First-principles data

When Bi at the Ca position in CaF$_{2}$ [Fm$\bar{3}$m, cubic] (substitution level 1/8) is calculated with DFT-r2SCAN, the substitution energy is 8.67 eV.

We ran mBEEF on the (010) facet of Sr$_{2}$Ag$_{2}$In [C2/c, monoclinic] (film 6.1 angstroms in thickness) (remark: doubtful) and found that its density of states within about 0.2 eV of the Fermi level is 0.591 states/eV per atom.

We ran r2SCAN+D3(BJ) on B substituting for Ge in clinopyroxene MgGeO3 [C2/c] (1 in 8) and found that its substitution energy is 0.66 eV.

When S substituting for C in Hf2Ti2CN3 [P4/mmm] (1 in 4) is calculated with DFT (LDA), the density of states within about 0.4 eV of the Fermi level is 0.388 states/eV per atom.